rev-vdW-DF2//r2SCAN+rVV10 run on α-cristobalite SiO2(101) surface with 4.9 single silanol groups/nm², reaction O-ZnCl* + H2O → O-Zn(OH)* + HCl (co-reactant's ligand exchange; following O-H* + ZnCl2 → O-ZnCl* + HCl; the grafted Zn is bonded to one O and one OH of the surface), 1.63 nm² cell (remark: r2SCAN+rVV10 missed its lab check on barriers) finished: activation barrier (from the adsorbed state) = 1.32 eV, transition-state energy (relative to the separated reactants) = 0.41 eV, reverse barrier (from the adsorbed products) = 0.08 eV, overall barrier (largest rise from any state to a later one, desorption included) = 1.67 eV